Calculated properties

When an N vacancy near the interface of SiO2 on Si3N4 (6.2 Å into the amorphous Si3N4 from interface 2, at a site bonded to 3 Si) is calculated with r2SCAN (remark: one site in one model; the same calculation in HSE06 missed its lab check), the thermodynamic transition level ε(0/-1) relative to the valence band maximum of amorphous Si3N4 is 2.19 eV and the thermodynamic transition level ε(-1/-3) relative to the valence band maximum of amorphous Si3N4 is 2.54 eV.